Crystal & System & Theory & Remark & Result \\
\hline
decomposition of surface-bound CH3C(CH3)N to surface-bound CH3C(CH2)N and hydrogen adatom on Mo(321) & - & rev-vdW-DF2 & this method missed its lab check & transition-state energy relative to the adsorbed reactant 0.14 eV \\
surface decomposition of MoOCl4* to MoCl4* + O* on the Si termination of tetragonal-phase MoSi2(112) & - & rev-vdW-DF2 & this method missed its lab check; the surface itself rearranges; an earlier saddle may be higher; it probably has a faster way to split; only an estimate, as no saddle converged; further bonds break past the saddle & transition-state energy relative to the adsorbed reactant 0.25 eV; transition-state energy referenced to the vapor-phase reactant -2.67 eV \\
elementary step Rh(CH3NC(CH3)NCH2)(CO)2* → Rh(CO)2* + CH3NC(CH3)NCH2* over the Rh(111) slab & - & rev-vdW-DF2 & this method missed its lab check; a bond is so stretched that an adsorbate may be little more than its pieces; a ligand is bound by another atom than usual & transition-state energy relative to the adsorbed reactant 0.38 eV \\
the reaction Ru(C6H6)(chd)* → Ru(cyclo[CH2CHCHCHCHCH])(C6H6)* + H* on Ru(0001) precovered with 3.8 NH per nm² & 1.59 nm² cell, chd: 1,3-cyclohexadiene & r2SCAN+rVV10//rev-vdW-DF2 & the same calculation in rev-vdW-DF2 missed its lab check on clean surfaces' barriers & transition-state energy relative to the adsorbed reactant 1.29 eV; ΔETS relative to the clean surface (gas-phase reference for both) 0.60 eV \\
the reaction Ti(N(CH3)2)N* → TiN* + N(CH3)2* on N/Ti-terminated TiN(100) & - & rev-vdW-DF2 & this method missed its lab check & transition-state energy relative to the adsorbed reactant 1.86 eV \\
reaction IrCp(CO)* → Ir(Cp)* + CO* on Ir(211) & - & RPBE//rev-vdW-DF2 & - & transition-state energy relative to the adsorbed reactant 0.53 eV \\
reaction CHCHC* → C2H2* + C* on Ni/Si-terminated NiSi(010) (axes b < a < c) & - & rev-vdW-DF2 & this method missed its lab check; the barrier may be too low, as DFT didn't follow the whole path & transition-state energy relative to the adsorbed reactant 1.31 eV \\
cleavage of chlorine from surface-bound NbCl4, with NbCl3 and Cl both staying adsorbed, on NbSi2(10-12) terminated by silicon & - & optB88-vdW//rev-vdW-DF2 & the same calculation in rev-vdW-DF2 missed its lab check; the saddle is mainly another motion than the bond's breaking & transition-state energy relative to the adsorbed reactant 0.09 eV \\